| Formula | Symmetry | Case | Functional | Remark | Specific surface energy [J/m²] |
|---|---|---|---|---|---|
| chalcopyrite CuGaTe2 | I-42d | (110) surface | r2SCAN | - | 0.37 |
| C15 PrOs2 (311) surface | - | - | r2SCAN+rVV10 | - | 2.09 |
| NaBiTi2O6 | I4mm | (100) surface | r2SCAN | - | 1.16 |
| Mg4Zn2As2Te3 | P63/mmc | (11-21) surface | r2SCAN+rVV10 | - | 0.72 |
| Ba6 Lu2 O18 Ta3 Tl1 (0001) surface | P-3 | - | r2SCAN | may be polar | 1.37 |
| Ca3 Cd1 O6 Sr2 (102) surface | Fddd | - | r2SCAN | - | 0.81 |
| Cu1 Mg1 Zn1 (013) surface | Imma | - | r2SCAN | - | 1.37 |
| Al38 N39 V1 (0001) surface | P31m | - | r2SCAN | - | 2.29 |